Crystal & Space group & Functional & Result \\
\hline
In₄Cl₃F & No. 31 & r2SCAN+rVV10 & mean Bader charge (In) 0.76 e; mean Bader charge (Cl) -0.74 e; mean Bader charge (F) -0.83 e \\
Ba₂La₂ZnW₂O₁₂ & No. 148 & DFT (r2SCAN) & mean Bader charge (Ba) 1.63 e; mean Bader charge (La) 2.19 e; mean Bader charge (Zn) 1.39 e; mean Bader charge (W) 3.08 e; mean Bader charge (O) -1.27 e \\
TiRhSi & No. 62 & DFT (r2SCAN) & mean Bader charge (Ti) 1.47 e; mean Bader charge (Rh) -1.36 e; mean Bader charge (Si) -0.11 e \\
AgAtCl₅ & No. 2 & r2SCAN+rVV10 & mean Bader charge (Ag) 0.84 e; mean Bader charge (At) 1.36 e; mean Bader charge (Cl) -0.44 e \\
Ca₄NiAg & No. 15 & DFT (r2SCAN) & mean Bader charge (Ca) 1.15 e; mean Bader charge (Ni) -2.21 e; mean Bader charge (Ag) -2.40 e \\
Mg₂Ag₂Zn₁₅ & No. 166 & DFT (r2SCAN) & mean Bader charge (Mg) 1.60 e; mean Bader charge (Ag) -0.41 e; mean Bader charge (Zn) -0.16 e \\
NbPdCu₄ & No. 216 & DFT (r2SCAN) & mean Bader charge (Nb) 1.33 e; mean Bader charge (Pd) -0.57 e; mean Bader charge (Cu) -0.19 e \\
Tl3S5 & P-1 & r2SCAN+rVV10 & mean Bader charge (Tl) 0.62 e; mean Bader charge (S) -0.37 e \\
PtAgAu₂ & No. 123 & DFT (r2SCAN) & mean Bader charge (Pt) -0.09 e; mean Bader charge (Ag) 0.22 e; mean Bader charge (Au) -0.07 e \\
Co2Ni3Pd & R-3m & DFT (r2SCAN) & mean Bader charge (Co) 0.19 e; mean Bader charge (Ni) 0.02 e; mean Bader charge (Pd) -0.44 e \\
In4Se & I4/m & r2SCAN+rVV10 & mean Bader charge (In) 0.24 e; mean Bader charge (Se) -0.95 e \\
CsK₂PuBr₆ & No. 14 & r2SCAN+U & mean Bader charge (Cs) 0.85 e; mean Bader charge (K) 0.87 e; mean Bader charge (Pu) 1.96 e; mean Bader charge (Br) -0.76 e \\
Lu₄CoB₁₃ & No. 128 & DFT (r2SCAN) & mean Bader charge (Lu) 1.73 e; mean Bader charge (Co) -0.10 e; mean Bader charge (B) -0.52 e \\
Ba₃FeO₅ & No. 62 & r2SCAN+U & mean Bader charge (Ba) 1.55 e; mean Bader charge (Fe) 1.73 e; mean Bader charge (O) -1.27 e \\
CaCu₈Sn₃ & No. 156 & DFT (r2SCAN) & mean Bader charge (Ca) 1.31 e; mean Bader charge (Cu) -0.20 e; mean Bader charge (Sn) 0.09 e \\
SrYScTe4 & P2/m & r2SCAN+rVV10 & mean Bader charge (Sr) 1.48 e; mean Bader charge (Y) 1.85 e; mean Bader charge (Sc) 1.72 e; mean Bader charge (Te) -1.26 e \\
K₂Br₃F₆ & No. 15 & DFT (r2SCAN) & mean Bader charge (K) 0.92 e; mean Bader charge (Br) 0.65 e; mean Bader charge (F) -0.63 e \\
Ra₂NiTe₃O₁₂ & No. 166 & r2SCAN+U & mean Bader charge (Ra) 1.74 e; mean Bader charge (Ni) 1.41 e; mean Bader charge (Te) 3.44 e; mean Bader charge (O) -1.27 e \\
YScCmSbO₇ & No. 74 & DFT (r2SCAN) & mean Bader charge (Y) 2.27 e; mean Bader charge (Sc) 2.13 e; mean Bader charge (Cm) 2.15 e; mean Bader charge (Sb) 3.08 e; mean Bader charge (O) -1.38 e \\
CaSc₂Au₃ & No. 123 & DFT (r2SCAN) & mean Bader charge (Ca) 1.38 e; mean Bader charge (Sc) 1.66 e; mean Bader charge (Au) -1.57 e \\
antiperovskite Fe₃NiN & - & DFT (r2SCAN) & mean Bader charge (Fe) 0.63 e; mean Bader charge (Ni) -0.34 e; mean Bader charge (N) -1.56 e \\
Cu₆MnWSe₈ & No. 115 & DFT (r2SCAN) & mean Bader charge (Cu) 0.41 e; mean Bader charge (Mn) 1.01 e; mean Bader charge (W) 1.26 e; mean Bader charge (Se) -0.59 e \\
Ba₃Y₄O₉ & No. 155 & DFT (r2SCAN) & mean Bader charge (Ba) 1.53 e; mean Bader charge (Y) 2.16 e; mean Bader charge (O) -1.47 e \\
Ta₁₀TeSe₃ & No. 99 & r2SCAN+rVV10 & mean Bader charge (Ta) 0.36 e; mean Bader charge (Te) -0.65 e; mean Bader charge (Se) -0.97 e \\
YRuH₅ & No. 71 & DFT (r2SCAN) & mean Bader charge (Y) 2.03 e; mean Bader charge (Ru) 0.15 e; mean Bader charge (H) -0.44 e \\
Sc₂RhCu & No. 225 & DFT (r2SCAN) & mean Bader charge (Sc) 1.54 e; mean Bader charge (Rh) -2.00 e; mean Bader charge (Cu) -1.08 e \\
In(O₂)F₄ & No. 12 & r2SCAN+rVV10 & mean Bader charge (In) 2.23 e; mean Bader charge (O) 0.27 e; mean Bader charge (F) -0.69 e \\
KCaPu₂Br₈ & No. 10 & r2SCAN+U & mean Bader charge (K) 0.85 e; mean Bader charge (Ca) 1.59 e; mean Bader charge (Pu) 1.78 e; mean Bader charge (Br) -0.75 e \\
Rb4RuO5 & C2 & DFT (r2SCAN) & mean Bader charge (Rb) 0.84 e; mean Bader charge (Ru) 2.13 e; mean Bader charge (O) -1.10 e \\
Li(NH₃)B₃H₈ & No. 9 & r2SCAN+rVV10 & mean Bader charge (Li) 0.89 e; mean Bader charge (B) 1.40 e; mean Bader charge (N) -1.20 e; mean Bader charge (H) -0.35 e \\
AgHg(CO₃)₂ & No. 15 & DFT (r2SCAN) & mean Bader charge (Ag) 1.08 e; mean Bader charge (Hg) 1.24 e; mean Bader charge (C) 2.37 e; mean Bader charge (O) -1.18 e \\
MgCoSn₂V₃(PO₄)₆ & No. 1 & r2SCAN+U & mean Bader charge (Mg) 1.77 e; mean Bader charge (Co) 1.48 e; mean Bader charge (Sn) 1.53 e; mean Bader charge (V) 2.17 e; mean Bader charge (P) 3.89 e; mean Bader charge (O) -1.51 e \\